DFT results

Calculations on rock-salt ScS (Fm-3m, No. 225) (+3% biaxial strain in the (111) plane, other dimensions held) with DFT (r2SCAN) yield an ab-plane ρ × λ of 9.170 10⁻¹⁶ Ω m², a product of resistivity and electron mean free path along the c direction of 9.201 10⁻¹⁶ Ω m², a total energy per atom referenced to zero strain of 22.51 meV/atom and a mean in-plane stress σ<sub>∥</sub> (positive = tensile) of 6.296 GPa.

With DFT (PBEsol), we obtain for TiNbC (P3m1, No. 156) an ab-plane ρ × λ of 8.067 10⁻¹⁶ Ω m² and a product of resistivity and electron mean free path along the c direction of 9.632 10⁻¹⁶ Ω m².

With DFT (PBEsol), we obtain for AuGa<sub>2</sub> (Fm-3m, No. 225) (-1.2% uniaxial strain along [001]) an ab-plane ρ × λ of 10.10 10⁻¹⁶ Ω m², a product of resistivity and electron mean free path along the c direction of 10.38 10⁻¹⁶ Ω m², a total energy per atom referenced to zero strain of 0.126 meV/atom and an applied uniaxial stress (σ > 0 for tension) of -0.314 GPa.

With DFT (PBEsol), we obtain for Mo<sub>2</sub>GeSi<sub>3</sub> (P4mm, No. 99) an ab-plane ρ × λ of 61.65 10⁻¹⁶ Ω m², a product of resistivity and electron mean free path along the c direction of 43.74 10⁻¹⁶ Ω m², a ν<sub>H</sub> of 0.169, a polycrystalline P-wave velocity of 7.929 km/s, a polycrystalline shear wave velocity of 5.005 km/s and a θ<sub>D</sub> from elastic constants of 686.1 K.